According to r2SCAN+rVV10, the etch step (*O)2SiF2 + H2O(g) → (*O)SiF2(OH) + *OH (H2O breaking the Si-O back bond; once the site has reacted with 1 HF) on amorphous SiO2 with 1.4 free OH per nm² (at the Si that starts bonded to F at 1.58, F at 1.58, O at 1.59 and O at 1.60 Å, whose 1.60 Å bond breaks, 1.45 nm² cell) (remark: one patch of a glass that a learned potential made; one site of one small amorphous model; the surface is metastable, as it has a lower form) has a Si-O distance at the transition state (a bond that the reaction forms) of 1.80 Å, a O-H distance at the transition state (a bond that the reaction forms) of 1.12 Å, a scissile O–H bond length in the transition structure of 1.33 Å, a scissile Si–O bond length in the transition structure of 1.78 Å and a lower bound on the imaginary frequency of the transition state of 895 cm⁻¹.